GGA-PBEsol gives the (110) chalcopyrite AgGaTe2 surface (6.7 Å thick film) a mean nearest-neighbour (NN) spacing of 2.612 Å, a geometric slab thickness excluding atomic radii of 5.277 Å and a shortest interatomic distance of 2.532 Å.

PBE+D3(BJ) gives hexagonal Hg3AsSe3SI (P63mc) a CBM effective mass of 0.18 m0.

rVV10 gives a neutral vacancy on the Ge sublattice (V_Ge) in trigonal ordered Sn0.5Ge0.5O2 (P-3m1) (24-atom supercell, referenced to the pure elements) a defect formation enthalpy ΔHf of 9.1 eV.

GGA-PBEsol predicts that the (11-20) AlB2-type ThAl2 surface (8.8 Å thick film) has an average DOS within approximately ±0.2 eV of the Fermi level of 0.822 states/eV per atom.

In the lab, PtSi (Pnma) shows a work function of 5.4 eV (300 K). AM05 predicts that the (010) orthorhombic PtSi surface (Pnma) (5.5 Å thick film) has a work function φ of 4.7 eV.

GGA-PBEsol gives a neutral vacancy on the Si sublattice (V_Si) (site 3 of 4) in orthorhombic ordered Zr0.5Ti0.5Si2 (Amm2) (54-atom supercell, referenced to the pure elements) a defect formation enthalpy ΔHf of 1.6 eV.

MACE-MPA-0 (machine-learned potential) gives a neutral vacancy on the O sublattice (V_O) (next to 1 Ge, 1 Si and 1 Sn) in monoclinic SnGeSi2O8 (C2/m) (36-atom supercell, referenced to the pure elements) a defect formation enthalpy ΔHf of 4.4 eV.

SevenNet-0 (machine-learned potential) predicts that the (100) tetragonal ZrSiO4 surface (I-4m2) (5.6 Å thick film) has a γ_surf of 0.4 J/m^2.

PET-OMat-S (machine-learned potential) predicts that hexagonal Ni4InSb (P-6m2) has a bulk modulus of 144 GPa.

GGA-PBEsol gives a neutral vacancy on the Ga sublattice (V_Ga) (4-fold site) in trigonal Ga2Al2N3P (P3m1) (32-atom supercell, referenced to the pure elements) a defect formation enthalpy ΔHf of 4.8 eV.

PBE0@PBE gives tetragonal HfGeZr2O8 (P-42m) a computed Eg of 6.6 eV.

AM05 gives Zr2TiPdSi4 (Pm) an average DOS within approximately ±0.4 eV of the Fermi level of 0.454 states/eV per atom.

When SnO (P4/nmm) is measured, the ionisation energy is 4.65 eV (film, p-type, measured in air, photoelectron spectroscopy in air). HSE06@PBE gives an isolated sheet of orthorhombic SnO (Pmn21) (2-layer-thick film) a VBM depth below vacuum of 5.8 eV.

GGA-PBEsol predicts that a neutral O vacancy (site 3 of 4) in GeSiO4 (P21) (24-atom cell, from the pure elements) (remark: doubtful) has a defect formation enthalpy ΔHf of 5.1 eV.

GGA-PBEsol gives the (11-20) surface of NaSbTe2 (P3m1) (15.6 Å film) a geometric slab thickness excluding atomic radii of 14.12 Å.

r2SCAN+SOC gives the (11-20) hexagonal WMo2C3 surface (P-6m2) (5.8 Å thick film) an average DOS within approximately ±0.2 eV of the Fermi level of 0.514 states/eV per atom.

r2SCAN+rVV10 gives a neutral vacancy on the Ge sublattice (V_Ge) (next to 2 S and 1 Te) in a sheet of Ge4S2SeTe (cell size N_atoms = 32) a work function φ of 4.8 eV.

Measurements on BAs (cubic, F-43m) find a band gap of 2.1 eV (single crystal, (110) face, approximate, interior of cleaved surface, p-type, possible tip-induced band bending, scanning tunnelling spectroscopy). HSE06@PBE predicts that the (110) zinc blende BAs surface (16.9 Å thick film) has a computed Eg of 1.0 eV.

r²SCAN predicts that the (10-10) rhombohedral Ni3C surface (5.2 Å thick film) (remark: doubtful: it includes the strain energy of another functional's geometry) has a γ_surf of 2.3 J/m^2.

GGA-PBEsol gives an isolated sheet of ordered ZrTe0.5Se1.5 a work function φ of 5.1 eV.

GGA-PBE gives neutral Ni on the Hf site (Ni_Hf) (site 2 of 2) in cubic Hf4Ni4PbSi3 (P-43m) (cell size N_atoms = 24) (remark: doubtful: the moment doesn't fit the electron count, so bands are partly filled on this k-mesh) a net spin magnetic moment per cell of 2.341 μB and a maximum local spin moment of 0.841 μB.

In the lab, BaO (Fm-3m) shows a = 5.524 Å and a density of 6.02 g/cm³ (halite type). GGA-PBEsol predicts that rock-salt BaO (Fm-3m) has a cell parameter a of 5.533 Å, a crystal density of 6.011 g/cm³, a mean nearest-neighbour (NN) spacing of 2.767 Å and a shortest interatomic distance of 2.767 Å.

PET-OMAD-S (machine-learned potential) predicts that the (10-10) rhombohedral Nb2CN surface (R-3m) (4.5 Å thick film) has a γ_surf of 3.1 J/m^2.

PW91 predicts that a neutral vacancy on the K sublattice (V_K) (next to 3 Br and 3 Cl) in hexagonal K3Cl2Br (P-6m2) (24-atom supercell, referenced to the pure elements) (remark: doubtful: it includes the strain energy of another functional's geometry) has a defect formation enthalpy ΔHf of 4.7 eV.